DFT results

RPBE gives Ni-site P at the (111) twin boundary in NiSi (MnP structure type) (solute concentration at the boundary of 1 atom/1.14 nm²) (remark: not checked against measurements; the cut leaves faces that lie above the crystal's plain ones) a Rice-Wang embrittlement energy per solute atom, signed negative for embrittlers and positive for cohesion enhancers, solute at its lowest-energy site on either fracture surface of -2.24 eV.
RPBE predicts that Sb at the Σ9 (114)[1-10] symmetric tilt grain boundary in bcc Mo (one solute atom per 0.84 nm²) (remark: only its sign in r2SCAN was checked against measurements) has a Δ(2γ_int) per solute atom in the Rice-Wang model, solute in the as-cleaved position (negative = embrittling) of -1.53 eV.
PBEsol gives F solute at a Σ17 [001](410) symmetric tilt GB in fcc Cu (solute concentration at the boundary of 1 atom/0.79 nm²) (remark: only its sign in r2SCAN was checked against measurements) a Rice-Wang embrittlement energy per solute atom, signed negative for embrittlers and positive for cohesion enhancers, solute at its lowest-energy site on either fracture surface of -1.78 eV.
RPBE gives Mn substituted for Ni at the Σ3 (111)[1-10] STGB in cubic fluorite-type NiSi2 (solute concentration at the boundary of 1 atom/0.88 nm²) (remark: not checked against measurements) a Rice-Wang embrittlement energy per solute atom, signed negative for embrittlers and positive for cohesion enhancers, solute at its lowest-energy site on either fracture surface of -1.00 eV.
RPBE predicts that Nb at the coincidence interface of Cu(111) with bcc Ta(110) (one solute atom per 0.78 nm², matched at 14:10 surface cells, rotated by 10.2°, Ta strained by 3.1% and -2.7%) (remark: the same calculation in r2SCAN missed its lab check; an idealized interface, with no sites tried inside the Ta; the conductor would break within itself first) has a free-surface minus interface segregation energy per solute atom (Rice-Wang, negative = embrittling), with the solute on the Cu fracture surface of 0.64 eV.
RPBE+D4 gives H impurity at the coincidence-matched Mo(110)/bilayer-graphene heterointerface (solute density one per 1.12 nm², 16:22 coincidence cell, 6.2° rotation, graphene strained by -0.1% and -2.6%) (remark: the same calculation in r2SCAN missed its lab check; an idealized interface, with no sites tried inside the graphene; its dispersion energy is unsure; its electronic state is unsure) a free-surface minus interface segregation energy per solute atom (Rice-Wang, negative = embrittling), with the solute on the Mo fracture surface of -0.36 eV.
r2SCAN predicts that P_Al at the CSL interface between Al3Sc(111) and 3C-SiC(111) with Si termination of the 3C-SiC (1 solute per 1.16 nm², 4:13 surface unit cell match, twist angle 13.9°, SiC strain 4.1% and 4.1%) (remark: this method missed its lab check; an idealized interface, with no sites tried inside the SiC; the conductor would break within itself first) has a solute-induced change in the work of separation per solute atom in the Rice-Wang model, solute on the Al3Sc side after fracture (negative = embrittling) of -0.13 eV and a W_sep(segregated) − W_sep(clean) per unit area, solute on the Al3Sc fracture surface of -0.02 J/m².
RPBE gives Mg-for-Ir substitution at the Σ5 (310)[001] symmetric tilt grain boundary in IrAl of CsCl type (solute concentration at the boundary of 1 atom/0.85 nm²) (remark: not checked against measurements) a Δ(2γ_int) per solute atom in the Rice-Wang model, solute in the as-cleaved position (negative = embrittling) of -1.20 eV.